- α-cristobalite SiO2(101) at a single-silanol coverage of 4.9 groups/nm², etch step (*O)3Si(OCH3) + HCl(g) → (*O)3SiCl + CH3OH(g) (HCl replacing OCH3), 1.63 nm² cell: transition-state theory on r²SCAN+rVV10 (remark: this method missed its lab check on barriers) log10 of the rate of crossing the barrier in s⁻¹ (from the gas at 1 Torr, per free site, 25 °C) -12.5, log10 of the rate of crossing the barrier in s⁻¹ (from the gas at 1 Torr, per free site, 250 °C) -6.4, log10 of the rate of crossing the barrier in s⁻¹ (from the gas at 1 Torr, per free site, 600 °C) -3.1, log10 of the rate constant of crossing the barrier in s⁻¹ (from the adsorbed state, 25 °C) -10.1, log10 of the rate constant of crossing the barrier in s⁻¹ (from the adsorbed state, 250 °C) -0.6, log10 of the rate constant of crossing the barrier in s⁻¹ (from the adsorbed state, 600 °C) 4.4
- Si0.5Ge0.5(100)-2×1 capped with one F per dimer atom, etch step (*Si)2GeF2 + HF(g) → (*Si)GeF3 + *SiH (HF breaking the Ge-Si back bond; once the site has reacted with 1 F2), at a site where one Ge atom starts bonded to F at 1.72, F at 1.77, Si at 2.39, Si at 2.40 Å, 1.22 nm² cell: transition-state theory on r²SCAN+rVV10 (remark: this method missed its lab check on barriers; one random arrangement of the alloy) log10 of the rate of crossing the barrier in s⁻¹ (from the gas at 1 Torr, per free site, 25 °C) -18.6, log10 of the rate of crossing the barrier in s⁻¹ (from the gas at 1 Torr, per free site, 250 °C) -9.4, log10 of the rate of crossing the barrier in s⁻¹ (from the gas at 1 Torr, per free site, 600 °C) -4.4, log10 of the rate constant of crossing the barrier in s⁻¹ (from the adsorbed state, 25 °C) -17.2, log10 of the rate constant of crossing the barrier in s⁻¹ (from the adsorbed state, 250 °C) -4.4, log10 of the rate constant of crossing the barrier in s⁻¹ (from the adsorbed state, 600 °C) 2.5
- clean Si(001)-2×1 with −3.0% in-plane biaxial strain, reaction SiH3CH3(g) → SiH2CH3* + H* (dissociative adsorption) at the two atoms of one dimer (bare Si and bare Si), 2.22 nm² cell: transition-state theory on HSE06-D3(BJ)//r²SCAN+rVV10 (remark: r2SCAN+rVV10 missed its lab check on barriers) log10 of the rate of crossing the barrier in s⁻¹ (from the gas at 1 Torr, per free site, 400 °C) 4.0, log10 of the rate of crossing the barrier in s⁻¹ (from the gas at 1 Torr, per free site, 600 °C) 3.6, log10 of the rate of crossing the barrier in s⁻¹ (from the gas at 1 Torr, per free site, 800 °C) 3.4, log10 of the rate of crossing the barrier in s⁻¹ (from the gas at 1 Torr, per free site, 1000 °C) 3.3, log10 of the rate constant of crossing the barrier in s⁻¹ (from the adsorbed state, 400 °C) 9.7, log10 of the rate constant of crossing the barrier in s⁻¹ (from the adsorbed state, 600 °C) 10.3
- bare rutile GeO2(110), etch step *Ge + *OH + HF(g) → *Ge-F + H2O(g) (HF turning OH into H2O; once the site has reacted with 1 HF), 1.07 nm² cell: transition-state theory on rev-vdW-DF2//r²SCAN+rVV10 (remark: not checked against measurements; sensitive to the slab's thickness; the products lie above the transition state) log10 of the rate of crossing the barrier in s⁻¹ (from the gas at 1 Torr, per free site, 600 °C) 4.5, log10 of the rate constant of crossing the barrier in s⁻¹ (from the adsorbed state, 25 °C) 11.8, log10 of the rate constant of crossing the barrier in s⁻¹ (from the adsorbed state, 250 °C) 12.0, log10 of the rate constant of crossing the barrier in s⁻¹ (from the adsorbed state, 600 °C) 12.1
- beta-Si3N4 (0001) surface bearing 6.0 NH2 and 6.0 NH per nm², etch step (*N)Si(OH)3 + HF(g) → *NH + SiF(OH)3(g) (HF breaking the last Si-N back bond; once the site has reacted with 2 H2O), 1.50 nm² cell: transition-state theory on RPBE//r²SCAN+rVV10 (remark: r2SCAN+rVV10 missed its lab check on barriers; a higher saddle may lie on the way; a lower path may exist) log10 of the rate of crossing the barrier in s⁻¹ (from the gas at 1 Torr, per free site, 250 °C) -5.8, log10 of the rate of crossing the barrier in s⁻¹ (from the gas at 1 Torr, per free site, 600 °C) -2.5, log10 of the rate constant of crossing the barrier in s⁻¹ (from the adsorbed state, 25 °C) -11.3, log10 of the rate constant of crossing the barrier in s⁻¹ (from the adsorbed state, 250 °C) -0.9, log10 of the rate constant of crossing the barrier in s⁻¹ (from the adsorbed state, 600 °C) 4.7
- chlorine-terminated Ge(001)-2×1 surface, reaction H(g) + Cl* → HCl(g) (abstraction by a radical) at a surface Ge atom, 2.56 nm² cell: transition-state theory on RPBE//r²SCAN+rVV10 (remark: r2SCAN+rVV10 missed its lab check on barriers) log10 of the rate of crossing the barrier in s⁻¹ (from the gas at 1 Torr, per free site, 300 °C) 4.8, log10 of the rate of crossing the barrier in s⁻¹ (from the gas at 1 Torr, per free site, 400 °C) 5.0, log10 of the rate of crossing the barrier in s⁻¹ (from the gas at 1 Torr, per free site, 500 °C) 5.2
- fluorinated α-Al2O3(0001) with 15.3×10¹⁴ F/cm², ligand transfer F* + AlCl(CH3)2 → Cl* + AlF(CH3)2, which hands Cl to a top Al atom (originally bonded to 3 O and 3 F; already with 1 Cl in place of as many F), 1.37 nm² cell: transition-state theory on RPBE//r²SCAN+rVV10 (remark: r2SCAN+rVV10 missed its lab check on barriers; a lower path may exist; a surface atom is also pulled from its site; the products lie above the transition state) log10 of the rate of crossing the barrier in s⁻¹ (from the gas at 1 Torr, per free site, 150 °C) -25.7, log10 of the rate of crossing the barrier in s⁻¹ (from the gas at 1 Torr, per free site, 250 °C) -20.8, log10 of the rate of crossing the barrier in s⁻¹ (from the gas at 1 Torr, per free site, 350 °C) -17.5